First-principles data

We ran r2SCAN meta-GGA on cubic LiReO$_{4}$ in Fd$\bar{3}$m and found that its mass density is 5.24 g/cm3 and its atomization energy per atom is 5.36 eV atom⁻¹. As measured, LiReO4 (phase not stated) has a density of 4.61 g/cm³.